First-principles data

crystal & case & method & remark & result \\
\hline
adlayer of EtCp on Al-terminated NiAl(100) & 1.0 nm² cell & rev-vdW-DF2 & not checked against measurements & mean energy of formation per adsorbate from CH$_{4}$(g) and H$_{2}$(g) at 1.0 per nm² 4.68 eV; mean energy of formation per adsorbate from CH$_{4}$(g) and H$_{2}$(g) at 2.0 per nm² 4.78 eV; mean energy of formation per adsorbate from CH$_{4}$(g) and H$_{2}$(g) at 3.0 per nm² 5.00 eV; mean energy of formation per adsorbate from CH$_{4}$(g) and H$_{2}$(g) at 4.0 per nm² 5.73 eV \\
Rh(100) with an adlayer of P atoms & 1.16 nm² cell & RPBE//rev-vdW-DF2 & - & mean energy of formation per adsorbate from PH$_{3}$(g) and H$_{2}$(g) at 10.3 per nm² -1.54 eV; mean energy of formation per adsorbate from PH$_{3}$(g) and H$_{2}$(g) at 13.8 per nm² -1.01 eV \\